Q: What does r2SCAN+rVV10 give for Na2AgAs (Cmme, orthorhombic)?
A: The net magnetic moment μ is 0.00 μB per atom.

Q: What does r2SCAN+rVV10 give for LiYGeSe4 (Pnma, orthorhombic)?
A: The net magnetic moment μ is 0.00 μB per atom.

Q: What does r2SCAN meta-GGA give for AgBiO2 (C2/c, monoclinic)?
A: The net magnetic moment μ is 0.00 μB per atom.

Q: What does r2SCAN+rVV10 give for ordered InAs0.125P0.875 (F-43m, cubic)?
A: The net magnetic moment μ is 0.00 μB per atom.

Q: What does r2SCAN+rVV10 give for Ta3MoS8 (Pm) (remark: the magnetic order is undecided)?
A: The net magnetic moment μ is 0.07 μB per atom.

Task: estimate the r2SCAN meta-GGA result for YHf2Au7 (P4/nmm).
Answer: net magnetic moment μ 0.00 μB per atom

Q: What does r2SCAN meta-GGA give for Ba3O2(O2) (I4mm, tetragonal)?
A: The net magnetic moment μ is 0.00 μB per atom.

Task: estimate the r2SCAN meta-GGA result for ZrPt8Si4 (I4/mmm).
Answer: net magnetic moment μ 0.00 μB per atom

Task: estimate the r2SCAN+rVV10 result for AgPt2Se3 (P-3m1, trigonal).
Answer: net magnetic moment μ 0.00 μB per atom

Q: What does r2SCAN+rVV10 give for Cs2LiAlAs2 (Pmmn, orthorhombic)?
A: The net magnetic moment μ is 0.00 μB per atom.

Q: What does r2SCAN+rVV10 give for CaYSi2Te6 (P21)?
A: The net magnetic moment μ is 0.00 μB per atom.

Task: estimate the r2SCAN meta-GGA result for Mg12C15H16Cl24 (P3, trigonal).
Answer: net magnetic moment μ 0.00 μB per atom

Task: estimate the HSEsol result for CdZnSe2 (P-4m2).
Answer: net magnetic moment μ 0.00 μB per atom

Task: estimate the r2SCAN meta-GGA result for MgWO4·H2O (P21/c, monoclinic).
Answer: net magnetic moment μ 0.00 μB per atom

Q: What does r2SCAN meta-GGA give for ordered Sn0.5Ge0.5Te (R3m, rhombohedral)?
A: The net magnetic moment μ is 0.00 μB per atom.

Q: What does r2SCAN meta-GGA give for Mo2GaN (P-6m2)?
A: The net magnetic moment μ is 0.00 μB per atom.